DFT results

At the BEEF-vdW level, a neutral Cu-on-Si antisite (CuSi) in MnCu2SiS4 (space group I-42m) (32-atom cell) shows a M_tot per cell of 17 μ_B and a largest local spin magnetic moment μ_spin of 4.174 μ_B.

At the HISS level, Fe substituting for Sn in rock-salt SnTe (space group Fm-3m) (1 in 16) shows a M_tot per cell of 4 μ_B and a largest local spin magnetic moment μ_spin of 3.643 μ_B.

At the mBJ level, Si replacing O (SiO) (next to 1 Mg and 2 Mo) in wolframite-type magnesium molybdate (1 in 16) shows a M_tot per cell of 0.000 μ_B and a largest local spin magnetic moment μ_spin of 0.884 μ_B.

According to PBEsol, Se replacing Br (SeBr) (next to 2 Lu) in a sheet of ScLuS2Br2 (1 in 12) has a M_tot per cell of 1 μ_B and a largest local spin magnetic moment μ_spin of 0.605 μ_B.

At the PBEsol level, Mn replacing Ti (MnTi) (12-fold site) in Ti5Te4 (space group I4/m) (10% Mn) (remark: doubtful) shows a M_tot per cell of 1.889 μ_B.

According to r2SCAN, a neutral P self-interstitial (P_i) in AlGaInP3 (space group P1) (24-atom cell) (remark: doubtful: the moment doesn't fit the electron count, so bands are partly filled on this k-mesh) has a M_tot per cell of 0.777 μ_B and a largest local spin magnetic moment μ_spin of 0.146 μ_B.

According to PBEsol, Cu substituting for Ni in Fe2IrCo2NiGa2 (space group P-4m2) (1 in 4) (remark: doubtful) has a M_tot per cell of 34.76 μ_B.

According to HSE06, Pd substituting for Y in YNiO3 (space group Pnma) (1 in 8) has a M_tot per cell of 7 μ_B.

At the PBEsol level, Bi replacing Sn (BiSn) in SnHfMg4O8 (space group F-43m) (1 in 4) shows a M_tot per cell of 0.996 μ_B and a largest local spin magnetic moment μ_spin of 0.174 μ_B.

At the PBEsol level, Ge replacing Ta (GeTa) in KTaO3 (potassium tantalate) (space group C2/m) (1 in 6) shows a M_tot per cell of 1 μ_B and a largest local spin magnetic moment μ_spin of 0.542 μ_B.

At the HSE12s level, Si substituting for N (6-fold site) in YZn3N3 (space group P63/mmc) (16.7% Si) (remark: doubtful) shows a M_tot per cell of 0.125 μ_B and a largest local spin magnetic moment μ_spin of 0.063 μ_B.

According to optB86b-vdW, La replacing Ba (LaBa) in InOsBa2O6 (space group Fm-3m) (1 in 8) (remark: not the ground state) has a M_tot per cell of 11 μ_B and a largest local spin magnetic moment μ_spin of 1.852 μ_B.

According to r2SCAN, H substituting for O (3-fold site) in ZnWO4 (space group P2/c) (1 in 16) has a M_tot per cell of 1 μ_B and a largest local spin magnetic moment μ_spin of 0.386 μ_B.

According to r2SCAN+rVV10, Ge replacing Al (GeAl) in nickel aluminate spinel (1 in 16) has a M_tot per cell of 15 μ_B.

At the PBEsol level, a neutral vacancy on the Cl sublattice (VCl) (site 1 of 6) in FrBrCl3 (space group P1) (30-atom cell) shows a M_tot per cell of 1 μ_B and a largest local spin magnetic moment μ_spin of 0.469 μ_B.

At the WC level, a neutral Fe-on-Al antisite (FeAl) in AlFeO4 (space group I41md) (36-atom cell) (remark: not the ground state) shows a M_tot per cell of 19 μ_B and a largest local spin magnetic moment μ_spin of 2.053 μ_B.

According to PBEsol+D3(BJ), Cl replacing S (ClS) (site 1 of 3) in γ-lithium thiophosphate (1 in 16) has a M_tot per cell of 1 μ_B and a largest local spin magnetic moment μ_spin of 0.222 μ_B.

According to r2SCAN, Ti replacing Cr (TiCr) in CrLiK2F6 (space group Fm-3m) (1 in 4) has a M_tot per cell of 10 μ_B and a largest local spin magnetic moment μ_spin of 2.843 μ_B.

At the PBEsol level, Mn replacing Zn (MnZn) in LiNbO3-type zinc metatitanate (12.5% Mn) shows a M_tot per cell of 5.001 μ_B and a largest local spin magnetic moment μ_spin of 4.231 μ_B.

At the r2SCAN+D3(BJ)-ATM level, As replacing S (AsS) (5-fold site) in Y2OS2 (space group P21/c) (1 in 16) shows a M_tot per cell of 1 μ_B and a largest local spin magnetic moment μ_spin of 0.471 μ_B.

At the r2SCAN level, Zr replacing Mo (ZrMo) (site 2 of 2) in α-nickel molybdate (1 in 4) shows a M_tot per cell of 6 μ_B and a largest local spin magnetic moment μ_spin of 1.648 μ_B.

According to PBEsol, V substituting for Si (site 5 of 5) in CaSi2O5 (space group P-1) (1 in 8) has a M_tot per cell of 1 μ_B and a largest local spin magnetic moment μ_spin of 0.732 μ_B.

According to r2SCAN+D3(BJ)-ATM, P replacing O (PO) (3-fold site) in AgAlO2 (silver aluminate) (space group Pna21) (1 in 16) has a M_tot per cell of 1 μ_B and a largest local spin magnetic moment μ_spin of 0.252 μ_B.

According to PBEsol, Eu replacing K (EuK) in TlKCl2 (space group R3m) (1 in 7) has a M_tot per cell of 7.915 μ_B and a largest local spin magnetic moment μ_spin of 6.818 μ_B.

At the r2SCAN+rVV10 level, Fe replacing W (FeW) in C40 tungsten disilicide (1 in 9) shows a M_tot per cell of 2.031 μ_B and a largest local spin magnetic moment μ_spin of 2.077 μ_B.

According to r2SCAN-L, Ag replacing In (AgIn) in CdIn2O4 (cadmium indate) (space group I41/amd) (1 in 8) has a M_tot per cell of 2 μ_B and a largest local spin magnetic moment μ_spin of 0.662 μ_B.

According to HSE06, a neutral Mn-on-Fe antisite in CuMnFe4O8 (space group F-43m) (28-atom cell) (remark: doubtful) has a M_tot per cell of 47 μ_B and a largest local spin magnetic moment μ_spin of 4.560 μ_B.

According to OFR2, Au replacing Mg (AuMg) in Zn5MgSeTe5 (space group P3m1) (1 in 4) (remark: doubtful) has a M_tot per cell of 0.334 μ_B and a largest local spin magnetic moment μ_spin of 0.061 μ_B.

At the r2SCAN+D3(BJ) level, B-site Zn (next to 1 F and 3 O) in BiB2O4F (space group P32, no. 145) (1 out of 6) shows a M_tot per cell of 1 μ_B and a largest local spin magnetic moment μ_spin of 0.409 μ_B.

According to LDA, Nb replacing As (NbAs) (3-fold site) in monoclinic arsenic telluride (1 in 12) (remark: doubtful) has a M_tot per cell of 0.463 μ_B and a largest local spin magnetic moment μ_spin of 0.196 μ_B.

At the vdW-DF-cx level, a neutral S vacancy (next to 1 Al, 2 Cr and 1 Zn) in ZnCrAlS4 (space group Imma) (28-atom cell) shows a M_tot per cell of 12 μ_B and a largest local spin magnetic moment μ_spin of 3.105 μ_B.

At the r2SCAN+D3(BJ)-ATM level, a neutral O interstitial defect (O_i) in β-sodium azide (32-atom cell) shows a M_tot per cell of 2 μ_B and a largest local spin magnetic moment μ_spin of 0.570 μ_B.